{"formula": "hexagonal HfB2", "sg": "P6/mmm", "case": "Cl trapped at a vacancy of B, Cl coordinated by 1 B, vacancy formation energy included, Cl from HCl releasing H2, removed B referenced to elemental B", "xc": "PBEsol on rescaled r²SCAN geometries", "remark": "not checked against measurements", "dissolution energy neglecting zero-point vibrations [eV]": 9.53, "ΔE_sol (with r2SCAN ZPE correction) [eV]": 9.55}
{"formula": "near-interfacial H_i defect in the a-Al2O3/single-layer MoS2 heterostructure", "case": "distance to interface 1 = 6.5 Å, in a-Al2O3, CN(O) = 1 at q = +1, CN(Al) = 2 at q = -1", "xc": "HSE06+D3(BJ)", "remark": "one site in one model", "net spin polarization N↑ − N↓ in charge state +1 [μ_B]": 0.00, "nearest-neighbour distance of the H atom (H–O), q = +1 [angstrom]": 1.018, "atomic charge of H in the intrinsic atomic orbital basis, charge state +1 [e]": 0.38}
{"formula": "Si", "case": "Co_i–Zn_Si complex, charge 0, spin 1/2, about Cs symmetry, nucleus: Co with 1 Zn at 2.40 Å and 9 Si at 2.46 to 2.84 Å, part of the defect and with the most spin", "xc": "HSE06", "remark": "transition-metal guests' couplings missed their lab check; the ground state is unsure; may be spin-contaminated; the orbital term is left out, and may be large", "one-third of the trace of the ⁵⁹Co hyperfine tensor [MHz]": -191, "axial hyperfine interaction constant b for Co-59 (A∥ = a + 2b) [MHz]": -22.9}
{"formula": "AgCl bulk", "sg": "Fm-3m", "case": "etch reaction AgCl(s) + TMEDA(g) → AgCl(TMEDA)(g) (TMEDA = tetramethylethylenediamine)", "xc": "HSE06-D3(BJ)//r²SCAN+rVV10", "remark": "only r2SCAN+rVV10 has a lab check's verdict", "overall reaction energy, normalised to the number of atoms removed [eV]": 0.87}
{"formula": "aqueous cleavage of the Si-Si bond of SiH-Si at a corner of a ten-atom cage cut from silicon and capped with H, as on a (111) face (a cluster model of silicon) by acid hydrolysis with H3O⁺", "case": "reactants plus 3 explicit H2O, etchant conc. 1 M, direct non-adduct route", "xc": "ωB97M-V/SMD//B3LYP-D4", "remark": "this method missed its lab check; probably too high, as the hydronium must stay beside the bond", "ΔE‡_elec(gas) contribution to ΔG‡ (25 °C) [kJ mol⁻¹]": 166.7, "implicit-solvent correction to the activation free energy at 25 °C [kJ mol⁻¹]": -19.2, "zero-point energy contribution to the Gibbs free energy of activation at 25 °C [kJ mol⁻¹]": -8.4, "thermal contribution to the activation enthalpy (excluding zero-point energy) at 25 °C [kJ mol⁻¹]": -0.3, "entropic contribution (−TΔS‡) to the Gibbs free energy of activation at 25 °C [kJ mol⁻¹]": 55.4}
{"formula": "amorphous InZnO_x (In/Zn = 1/5)", "case": "H on metal at interstitial H (charge -1)", "xc": "LAK on r²SCAN geometries", "remark": "such values missed their lab check, which had only other elements; a learned potential made the glass; some sites aren't minima in HSE06; some sites include a lasting rearrangement of the glass; most sites probably have a lower form", "²H C_Q magnitude (mean of 24 sites) [MHz]": 0.059, "²H quadrupole coupling e²qQ/h (C_Q), smallest magnitude among 24 sites [MHz]": 0.046, "²H C_Q magnitude (max. of 24 sites) [MHz]": 0.079, "standard deviation (1σ) of the magnitude of the ²H quadrupolar coupling constant C_Q over 24 sites [MHz]": 0.010, "average absolute quadrupolar coupling constant C_Q of H-2, 4 sites bonded to 1 In and 1 Zn [MHz]": 0.060, "²H quadrupole coupling constant magnitude C_Q averaged over the 12 sites where the ²H bonds to 2 Zn [MHz]": 0.060}
{"formula": "V_Ga near the HfO2/GaN(0001) interface", "case": "in GaN, 1.6 Å from interface 2 (GaN (000-1), N face, against HfO2), 4 N neighbours", "xc": "HSE06", "remark": "one site in one model; the defect moves or rebonds away from this site; includes a wider rearrangement of the stack; not converged with the cell's size; this method missed its lab check; includes rebonding", "mass-weighted displacement ΔQ between charge states +4 and +2 [amu^½ Å]": 14.1}
{"formula": "oxygen vacancy close to the interface between SiO2 and the polar faces of 4H-SiC (model 3)", "case": "3.2 Å into a-SiO2 from interface 1 (a-SiO2 on Si-face (0001) 4H-SiC), 2 Si neighbors", "xc": "HSE06", "remark": "one site in one model; this method missed its lab check; includes rebonding", "mass-weighted displacement ΔQ between charge states +2 and 0 [amu^½ Å]": 9.2}
{"formula": "H3PO4-mediated aqueous cleavage of the Hf-O bond, doped/mixed HfO2 cluster model Hf(OH)3-OZr(OH)3", "case": "pathway other than the lowest located, new ligand first coordinates at the metal center, 3 additional waters treated explicitly, 1 molar etchant", "xc": "r²SCAN-D4/SMD//B3LYP-D4", "remark": "this method missed its lab check; a structure keeps a stray imaginary mode; the metal has fewer neighbors than in many solids, so may react far more easily than its film; the metal may hold too few waters; ωB97M-V's barriers on metals are below measured ones; forms with a further bridge, which can be much lower, were left out", "Gibbs energy of activation at 25 °C taken as the largest increase from the reactants or any preceding minimum [kJ mol⁻¹]": 55.0}
{"formula": "am-In2O3", "case": "In atom (bonded to 5 O; 3.17 Å from the defect) at interstitial H (charge -1; as a hydroxyl; nearest metals In at 2.5 Å, In at 2.7 Å, In at 2.9 Å, In at 2.9 Å and In at 3.1 Å)", "xc": "HSE06 on r²SCAN geometries", "remark": "such values missed their lab check, which had only other elements; a learned potential made the glass; the structure isn't a minimum in HSE06; it may ionize in a larger cell; metals trap two of the electrons, and in HSE06 such forms are almost never as stable as charge +1", "¹¹⁵In NMR quadrupolar coupling parameter C_Q [MHz]": -109}
{"formula": "amorphous InGaO_x (In/Ga = 3/1)", "case": "O atom (bonded to 3 In and 1 Ga at 1.85 to 2.64 Å), defect-free, melt-quenched sample 6", "xc": "HSE06 on r²SCAN geometries", "remark": "such values missed their lab check; a learned potential made the glass", "¹⁷O QCC (C_Q) [MHz]": 3.17}
{"formula": "intermediate minimum on the reaction profile for Si–O scission by OH⁻ in the water-solvated SiO2 model cluster SiF3-OSiH3", "case": "1 further explicit water, etchant at 1 mol/L, associative path; at this point: adduct", "xc": "ωB97M-V/SMD//B3LYP-D4", "WBI of the Si–O bond to the leaving group": 0.65, "intrinsic atomic orbital (IAO) charge on the Si center [e]": 2.00, "IAO atomic charge on the departing O atom [e]": -1.01}
{"formula": "CH3NC(CH3)NCH2 adsorbed on Cu(111)", "xc": "rev-vdW-DF2", "d_min(C–Cu), adsorbate C to surface Cu [angstrom]": 2.01, "d_min(N–Cu), adsorbate N to surface Cu [angstrom]": 1.99, "longest C-N bond length in the adsorbate [angstrom]": 1.46, "intra-adsorbate C–C bond length [angstrom]": 1.50}
{"formula": "amorphous 1:2:1 indium-gallium-zinc oxide", "case": "O atom (bonded to 2 Ga and 1 Zn; 2.84 Å from the defect) at an O vacancy (charge 0; the missing O was bonded to 1 In, 1 Ga and 1 Zn; nearest metals Ga at 1.7 Å, In at 1.8 Å, Zn at 1.9 Å, Ga at 3.7 Å and In at 4.0 Å)", "xc": "r2SCAN", "remark": "not checked against measurements; a learned potential made the glass; with the core hole its sign may differ", "O 1s binding energy shift in the initial-state approximation, relative to the O mean in the pristine film [eV]": -0.26, "change in the atom's initial-state O 1s binding energy on introducing the defect [eV]": 0.11}
{"formula": "monoclinic ZrO2", "case": "Sr_Zr–C_O complex, charge -2, on the O site with 4 Zr at 2.15 to 2.27 Å, atom: C with 1 O at 1.55 Å, 3 Zr at 2.09 to 2.33 Å and 1 Sr at 2.54 Å, part of the defect", "xc": "PBEsol ΔSCF on r²SCAN geometries", "remark": "such values missed their lab check; less sure, as charge may have moved towards the hole", "C 1s BE shift referenced to the C_i defect with charge +4 [eV]": -9.07}
{"formula": "monoclinic HfO2", "sg": "P21/c", "case": "Sc_Hf–C_O complex, charge +1, at a 3-fold site of O, C1 symmetry, local vibrational mode: the only one, mainly a stretch of O-C", "xc": "HSE06 at r²SCAN's lattice", "remark": "its lab check passed, but had no case like this; the ground state's spin is unsure", "harmonic frequency [cm-1]": 1319}